DFT results

Fe<sub>13</sub>Ge<sub>3</sub> in #221, +1.5% biaxial strain in the (001) plane; MACE-MPA-0 (machine-learned potential); energy relative to the unstrained structure: 3.176 meV/atom; average in-plane stress (tensile positive): 2.846 GPa
CrV<sub>2</sub>TaN<sub>4</sub> in #160; DFT-r2SCAN; volumetric mass density: 8.514 g/cc; average nearest-neighbor distance: 2.092 angstrom; lattice constant a: 3.009 angstrom; lattice constant c: 29.16 angstrom; average nearest-neighbor distance at the 6-coordinate V site: 2.105 angstrom
Ga<sub>3</sub>Ba<sub>4</sub>Si in #25; DFT-r2SCAN; mean atomic volume: 34.6 Å³/atom
SbGaO<sub>2</sub>Se in #99; HSE06+BSE; median optical transition energy: 4.657 eV
ordered Cd<sub>0.6</sub>Zn<sub>0.4</sub>S<sub>0.2</sub>Te<sub>0.8</sub> in #8, at 3 GPa; DFT-PBEsol; mean atomic volume: 27.9 Å³/atom
Sr2AlNbO6 in P4/mmm, -1% uniaxial strain along [001]; DFT-PBEsol; energy relative to the unstrained structure: 1.006 meV/atom; applied uniaxial stress (σ > 0 for tension): -2.626 GPa
In6P3AsSb2 in P3m1; DFT-PBEsol; mean atomic volume: 28.8 Å³/atom
Mo4S2Te3Se3 in Pm; r²SCAN-L (remark: doubtful: it includes the strain energy of another functional's geometry); enthalpy of formation: -0.59 eV/atom
Co<sub>10</sub>VTa<sub>5</sub> in #71, -1.5% biaxial strain in the (001) plane; DFT-r2SCAN (remark: doubtful: it relaxed to a cell whose proportions differ from the given one's by over 8%); net magnetic moment μ: 0.56 μB/atom
LaOs4As12 in Im-3, -2.4% uniaxial strain along [111]; DFT-r2SCAN; density of electronic states g(E) within roughly 0.4 eV on either side of the Fermi level: 0.552 states/eV per atom; energy relative to the unstrained structure: 7.051 meV/atom; applied uniaxial stress (σ > 0 for tension): -5.117 GPa
ordered HgGa<sub>0.5</sub>Al<sub>0.5</sub>Cl<sub>2</sub> in #8; DFT-HSE06; CBM effective mass: 0.56 m0
Mo<sub>2</sub>Y<sub>2</sub>O<sub>7</sub> pyrochlore, +1.6% uniaxial strain along [001]; DFT-HSE06; maximum local spin moment: 1.802 Bohr magnetons